Computed values

trigonal MgCdZnO3 in P3m1, no. 156, +1.5% uniaxial strain along [1-100] by WC (remark: doubtful) -> hole mass (harmonic mean over directions) 1.097 m_e
PdPtSbNa in P3m1 by GGA-PBEsol (remark: doubtful: it includes the strain energy of another functional's geometry) -> formation energy -0.10 eV/atom